Q: What does optPBE-vdW give for Cl$_\text{S}$ (site 1 of 3) in Pb$_5$S$_3$Se$_3$Sn (space group Pmm2, no. 25) (1 in every 12 substituted) (remark: doubtful: it includes the strain energy of another functional's geometry)?
A: The substitutional energy is -0.59 eV.

Task: estimate the MACE-MPA-0 (machine-learned potential) result for Fe$_\text{Si}$ in C40 chromium disilicide (space group P6$_2$22, no. 180) (1 in every 18 substituted).
Answer: substitutional energy 0.47 eV

Task: estimate the r2SCAN result for the (100) surface plane of Ir$_2$La$_5$Zn$_5$ (space group C2/m, no. 12) (5.7-Å-thick slab).
Answer: work function φ 2.62 eV

Task: estimate the HSE06 result for Lu$_2$O$_8$V$_3$ (space group C2/m, no. 12).
Answer: maximum spin magnetic moment on a single atom 1.812 μB

Q: What does r2SCAN give for As$_\text{Se}$ (site 2 of 2) in Cd$_3$SSe$_2$ (space group P31m, no. 157) (1 in every 12 substituted) (remark: doubtful)?
A: The cell spin magnetic moment is 0.238 μB and the maximum spin magnetic moment on a single atom is 0.051 μB.

Q: What does r2SCAN+rVV10 give for Ge$_\text{Sb}$ in Cs$_3$SbTe$_3$ (space group R3m, no. 160) (1 in every 4 substituted)?
A: The theoretical width of the largest electronic gap close to E$_F$ is 0.652 eV and the theoretical gap between the highest occupied and lowest unoccupied levels is 0.652 eV.

Q: What does PBEsol+DMFT give for Cu$_2$NiRh (space group R$\bar{3}$m, no. 166)?
A: The max. long-lived d moment (PM state) is 0.321 μB, the largest instantaneous d-shell magnetic moment is 1.247 μB and the QP mass enhancement is 1.628.

Q: What does r2SCAN give for As$_\text{N}$ in Ca$_3$NZn (space group Pm$\bar{3}$m, no. 221) (1 in every 8 substituted)?
A: The unit cell dimension a is 4.949 Å, the average of the 6 shortest interatomic distances from the doping site is 2.739 Å and the volumetric strain based on volume per atom is 5.003 %.

Task: estimate the rev-vdW-DF2 result for a sheet of Ge2O3 (space group R-3) (1 layer).
Answer: electron effective mass m* 0.65 m₀

Task: estimate the r2SCAN result for a neutral N interstitial in Hf3ZrN2 (space group P-3m1) (36-atom cell).
Answer: maximum host-atom displacement Δr$_{max}$ 0.128 Å

Task: estimate the r2SCAN result for the (010) surface of Hf2Au8Zn (space group Immm) (9.8 Å film) (remark: doubtful: the cells may differ in a second way, such as a distortion that only some of them made, so their differences needn't come from the stated change).
Answer: E$_{surf}$ 1.25 J/m^2

Task: estimate the HSE06+D3(BJ) result for neutral Ti$_\text{Pt}$ (site 2 of 2) in Pt$_3$Se$_8$Ti (space group P$\bar{3}$m1, no. 164) (supercell of 36 atoms).
Answer: electronic DOS in a window of about ±0.4 eV centered on the Fermi energy 0.146 states/eV per atom

Q: What does r2SCAN+rVV10 give for La$_\text{Ba}$ in B$_6$Ba$_2$O$_{12}$Pb (space group R$\bar{3}$, no. 148) (1 in every 4 substituted)?
A: The substitutional energy is 0.86 eV.

Task: estimate the rVV10 result for a 2D sheet of AsCaClZn (space group R$\bar{3}$m, no. 166) (2L).
Answer: E$_{vac}$ − E$_{VBM}$ 4.92 eV

Task: estimate the PBEsol result for BaO4 (space group C2/c).
Answer: compression modulus 55 GPa

Q: What does MACE-MPA-0 (machine-learned potential) give for Fe$_\text{Ni}$ (4-fold site) in Ca$_2$Ni$_3$RhSb$_4$ (space group C222, no. 21) (1 in every 9 substituted)?
A: The substitutional energy is 0.59 eV.